Simulation summary

YPt2NiB (P4/mmm); BLYP; electronic density of states near the Fermi level (within about 0.2 eV) 0.641 states/eV per atom
Co₂NbSi₂ (I4/mmm), ε_biax = +2.4% in the (100) plane, all other strains zero; mBEEF; electronic density of states near the Fermi level (within about 0.2 eV) 0.450 states/eV per atom; strain energy per atom 21.31 meV/atom; average in-plane stress (tensile positive) 11.46 GPa
ordered Nb₀.₇₅Ta₀.₂₅Mo (P4/mmm); DFT-LDA; electronic density of states near the Fermi level (within about 0.2 eV) 0.565 states/eV per atom
As₂NiSrTi (I4̄m2); r²SCAN-L; electronic density of states near the Fermi level (within about 0.2 eV) 0.210 states/eV per atom
Hf₂S₂Se₄V (P3m1); r²SCAN+D3(BJ); electronic density of states near the Fermi level (within about 0.2 eV) 0.231 states/eV per atom; DOS spin polarization near EF 72.16 %; largest atomic spin magnetic moment 1.405 Bohr magnetons
Ag₄Nb (I4/m), biaxial ε∥ = -2%, (001) plane; WC; electronic density of states near the Fermi level (within about 0.2 eV) 0.883 states/eV per atom
CuV₅ (Cmmm); SG4; electronic density of states near the Fermi level (within about 0.2 eV) 1.236 states/eV per atom
Nb2WMoC4 (P3m1); DFT (PBEsol); electronic density of states near the Fermi level (within about 0.2 eV) 0.425 states/eV per atom; Hill shear modulus 178.3 GPa; Hill-averaged Young's modulus 454.0 GPa; elastic tensor component C11 558.8 GPa; elastic tensor component C12 220.1 GPa; elastic tensor component C13 161.1 GPa